Q: What does RPBE//rev-vdW-DF2 give for Ir(acac)(CO)2 adsorbed on the Ir(111) surface (acac: acetylacetonate) (remark: the same calculation in rev-vdW-DF2 missed its lab check)?
A: The E_ad (negative = bound) is -0.96 eV and the formation energy relative to Ir(s), CH4(g), H2O(g) and H2(g) is 9.41 eV.